Calculated properties

SOGGA gives a neutral S-on-C antisite defect (SC) in Zr3C2S (P63/mmc, no. 194) (supercell of 48 atoms) a density of electronic states g(E) within roughly 0.4 eV on either side of the Fermi level of 0.295 states/eV per atom.
HSE predicts that W substituting for Si in Y5Si3 (P63/mcm) (1 in 12) has a density of electronic states g(E) within roughly 0.4 eV on either side of the Fermi level of 0.455 states/eV per atom.